Crystal & Symmetry & Case & Method & Remark & Result \\
\hline
SrPtO3 & R-3 & - & HSE & - & enthalpy of formation -1.47 eV per atom \\
Co4Cu3 & R-3m & (11-20) surface, 4.9 Å film & GGA-PBEsol & - & surface energy per unit area 2.49 J/m^2 \\
As2 Cu1 Mn2 O8 & P$\bar{1}$ & (001) surface plane, 12.3 Å film & GGA-PBEsol & - & surface energy per unit area 0.37 J/m^2 \\
Pb6 S2 Se1 Te3 & C2 & point defect v$_{Te}$[0] (site 1 of 3), 36-atom cell & M11 & - & theoretical largest spacing between adjacent energy levels near the Fermi level 4.782 eV; theoretical HOMO-LUMO energy gap ΔE$_{HL}$ 4.782 eV \\
Pb4S3Te & Pm & Sb substituting for Pb (site 1 of 4), 1 in 16 & r²SCAN+rVV10 & - & theoretical largest spacing between adjacent energy levels near the Fermi level 0.370 eV; theoretical HOMO-LUMO energy gap ΔE$_{HL}$ 0.000 eV \\
Ge1 Ni1 P3 & Cc & (010) surface plane, 15.8 Å film & r²SCAN & - & average DOS within approximately ±0.2 eV of the Fermi level 0.280 states/eV per atom \\
Ba1 F8 Sn2 V1 & P$\bar{1}$ & (010) surface plane, 11.0 Å film & HISS & - & magnetization M 0.25 μ_B/atom \\
Mn1 Ni5 Pt4 & P4/m & point defect v$_{Ni}$[0] (next to 2 Mn, 4 Ni and 6 Pt), 30-atom cell & GGA-PBEsol & - & mean outward displacement of first-shell atoms from the defect site -0.019 angstrom; maximum host-atom displacement 0.072 angstrom \\
Al1 Pt2 & - & slab cut parallel to the (100) plane, about 11 Å thick & rev-vdW-DF2 & - & average DOS within approximately ±0.2 eV of the Fermi level 0.413 states/eV per atom \\
Fe2 La2 N1 P2 & C2/m & (110) surface plane, 3.5 Å film & AM05 & - & average DOS within approximately ±0.2 eV of the Fermi level 0.848 states/eV per atom \\
Co1 Ga1 Mn1 Nb1 & F$\bar{4}$3m & point defect v$_{Mn}$[0], 32-atom cell & GGA-PBEsol & - & mean outward displacement of first-shell atoms from the defect site -0.046 angstrom; maximum host-atom displacement 0.084 angstrom \\
Al4 P1 Sb3 & Cm & - & r²SCAN & - & theoretical band gap E$_{g}$ 0.66 eV \\
B2 Mn3 & P4/mbm & (101) surface plane, 5.1 Å film & HISS & doubtful & workfunction 4.10 eV \\
Al3 As5 Ga2 In1 P1 & Cm & - & r²SCAN & - & ρ$_{calc}$ 4.405 g cm⁻³; nearest-neighbor distance averaged over all atoms 2.439 angstrom; lattice parameter along the a axis 17.59 angstrom; unit cell dimension b 4.042 angstrom; lattice parameter c 8.074 angstrom; lattice angle β of the conventional cell 103.3 degrees \\
Mo2 Ti1 & I4/mmm & - & OFR2 & - & theoretical band gap E$_{g}$ 0.00 eV \\
F6 In1 Zn1 & R$\bar{3}$ & - & GGA-PBEsol & - & elastic stiffness coefficient c$_{33}$ 60.75 GPa; elastic stiffness coefficient c$_{44}$ 33.31 GPa; VRH Poisson's ratio 0.083; polycrystalline longitudinal elastic wave velocity v$_{l}$ 3.132 km/s; isotropic aggregate V$_{S}$ 2.112 km/s; θ$_{D}$ from the mean sound velocity 286.0 K \\